Calculated properties

Q: What does HSE06 on r2SCAN+rVV10 geometries give for the polar Pca2₁ phase of HfO₂ with 6.25 cat.% Mg and compensating vacancies on 3.12% of O sites (cell relaxed to zero stress, single Hf₃₀Mg₂O₆₂ SQS, lowest-energy polarization inversion path found with no imposed uniformity, 32 f.u.)?
A: The computed electronic band gap (at the transition state) is 6.0 eV.

Task: estimate the optB88-vdW//rev-vdW-DF2 result for the reaction cyclo[CH(SiH3)CHCHCHCH]* → (Cp)* + SiH3* on Si-terminated Mo3Si(110) (remark: the same calculation in rev-vdW-DF2 missed its lab check).
Answer: Ea from the adsorbed reactant 0.37 eV and saddle-point energy with respect to the gaseous reactant -1.48 eV